r2SCAN meta-GGA run on low-density amorphous InGaZnO4 (4.75 g/cm³), O atom (bonded to 2 In and 1 Ga; 3.94 Å from the defect) at an O vacancy (charge 0; the missing O was bonded to 2 In and 1 Zn; nearest metals Zn at 1.6 Å, In at 1.9 Å, In at 2.5 Å, Ga at 3.0 Å and Ga at 3.5 Å) (remark: not checked against measurements; a learned potential made the glass; with the core hole its sign may differ) finished: O 1s binding energy shift without final-state effects, relative to the O average in the defect-free film = 0.10 eV, O 1s BE shift (initial state only, same atom, defective minus pristine) = 0.08 eV